Computed values

With r2SCAN, we obtain for W on Hf's site in monoclinic HfO2 in P21/c (charge +2) a Bader charge of O (mean over 2 atoms 1.9 Å from the defect's centre) of -1.16 e, a Bader charge of O (mean over 3 atoms 2.0 Å from the defect's centre) of -1.24 e, a Bader charge of O (mean over 2 atoms 2.2 Å from the defect's centre) of -1.30 e, a Bader charge of Hf (one atom 3.3 Å from the defect's centre) of 2.66 e, a Bader charge of Hf (mean over 2 atoms 3.4 Å from the defect's centre) of 2.66 e and a Bader charge of Hf (mean over 3 atoms 3.5 Å from the defect's centre) of 2.65 e.
With r²SCAN on r²SCAN+rVV10 geometries, we obtain for a surface O atom (bonded to 5 Al; 2.1 Å below the adsorbate-free surface's top heavy atom) beside the adsorbed product of the step Hf(NEtMe)4 → Hf(NEtMe)3* + NEtMe* on pristine (0001) facet of α-phase Al₂O₃ (θ = 0.73 nm⁻²) (remark: the product may have lower forms) a Bader charge of O (ground state) of -1.70 e and a Bader charge of O (with the core hole, counting its charge) of -0.99 e.
Calculations on an O atom (in a molecule with no bond to the surface; bonded to C and Si; one of 4 alike) of intact adsorbed Si(OEt)4 on amorphous SiO2 with 4.1 Si-CH3 per nm² (coverage 0.69 per nm²) with r²SCAN on r²SCAN+rVV10 geometries (remark: one small patch, and a learned potential made the glass) yield a Bader charge of O (ground state) of -1.40 e, a Bader charge of O (with the core hole, counting its charge) of -0.79 e, an adsorbate's gain of Bader electrons with the core hole (which overstates the charge transfer) of 0.04 and a range of the initial-state O 1s shifts over the like atoms (highest less lowest) of 0.10 eV.
Calculations on an O atom (in C3CoNO4; bonded to N, and to Si of the surface) of reacted Co(CO)3(NO) (inserted into a surface Si-Si bond) on Si(100)-(2×1), with one H on each dimer atom (coverage 0.85 per nm²) with r²SCAN on r²SCAN+rVV10 geometries (remark: other products may be lower; less sure, as electrons probably drifted into a level that the hole pulls down) yield a Bader charge of O (with the core hole, counting its charge) of -0.64 e and an adsorbate's gain of Bader electrons with the core hole (which overstates the charge transfer) of 0.27.